First-principles data

1. GaAs (F-43m), Te on As's site at the Ga core of the Lomer edge dislocation, Burgers vector 1/2⟨110⟩, line along ⟨110⟩, glide plane (001), core structure: 5/7 ring, one defect per 16.0 Å of line: DFT (r2SCAN) (remark: this method missed its lab check in Si; includes the potential of a charged line, which depends on the cell; the crystal between the cell's cores is strongly sheared) dislocation binding energy for a Fermi level 0.24 eV above the valence band maximum, positive if attractive 0.82 eV, dislocation binding energy for a Fermi level 0.37 eV above the valence band maximum, positive if attractive 0.82 eV
2. InP (F-43m), Mg on In's site at the P core of the 30° Shockley partial, Burgers vector 1/6⟨112⟩, line along ⟨110⟩, glide plane (111), core structure: glide set, with its core atoms paired along the line, one defect per 16.7 Å of line: DFT (r2SCAN) (remark: this method missed its lab check in Si; includes the potential of a charged line, which depends on the cell) E_b to the dislocation (q = -1, E_b > 0 attractive) 0.38 eV